- Mg2ZnS3 (Cc), Zn_S defect, site 4a at 0.38 0.08 0.13: r2SCAN with HSE06 band edges (remark: further charges may be stable) zero phonon line (hole capture at charge +1) 2.14 eV, relaxation energy (hole capture at charge +1) 0.84 eV, mean phonon energy (hole capture at charge +1) 25 meV, classical barrier to nonradiative capture (hole capture at charge +1) 0.50 eV, emission peak if radiative (hole capture at charge +1) 1.30 eV, emission width at 300 K (hole capture at charge +1) 0.51 eV
- BeP2 (C2/c), Be and P on each other's sites, charge: 0: DFT-r2SCAN energy to exchange two nearby atoms 3.00 eV
- Zr6TiBi2 (P-62m), (10-10) surface, outermost layer Zr, subsurface Bi: DFT-r2SCAN outer atoms move out from slab middle (Zr) -0.32 Å
- Ca2HfZrO6 (P21/c), Hf vacancy: r2SCAN with HSE06 band edges transition level above valence band (+4/+3) 0.33 eV, transition level below conduction band (+4/+3) 5.53 eV, transition level above valence band (0/-4) 1.79 eV, transition level below conduction band (0/-4) 4.06 eV
- Gd2Ti2O7 (C2/m), (010) surface, outermost layer Gd, subsurface 2 O, from the bulk band edges: DFT-r2SCAN ionization energy 5.68 eV
- Ba3TiS5 (I4/mcm), N on S's site, site 16l at 0.15 0.65 0.35: r2SCAN+rVV10 with HSE06 band edges transition level above valence band (+1/-1) 0.38 eV, transition level below conduction band (+1/-1) 1.83 eV
- Ge0.75Ru0.25O2 (P42/mnm), disordered solid solution: DFT-r2SCAN mean sizes of spin moments in atomic spheres (Ru) 1.03 μB
- MgZnSe2 (I-42d), magnesium–zinc anti-site defect pair, charge: 0: r2SCAN+rVV10 energy to exchange two nearby atoms 0.02 eV
- NaBS2 (R-3c), interstitial S: r2SCAN with HSE06 band edges transition level above valence band (+2/+1) 0.34 eV, transition level below conduction band (+2/+1) 3.16 eV, transition level above valence band (+1/0) 0.54 eV, transition level below conduction band (+1/0) 2.95 eV, transition level above valence band (0/-2) 1.98 eV, transition level below conduction band (0/-2) 1.52 eV
- 4H-SiC (P63mc), Li on C's site, site 2a at 0 0 0.19: DD-RSH-CAM (remark: further charges may be stable) emission width at 300 K (electron capture at charge +2) 0.46 eV
- alpha-quartz-type GaAsO4 (P3121), interstitial As: r2SCAN with HSE06 band edges (remark: further charges may be stable) unpaired electrons (charge +3) 0.00, unpaired electrons (charge +2) 1, unpaired electrons (charge +1) 0.00
- ZnAl2O4 spinel (Fd-3m), Zn_i defect, in the growth that favours it most: r2SCAN with HSE06 band edges (remark: further charges may be stable) formation energy with Fermi level at valence band top (charge +2) -2.43 eV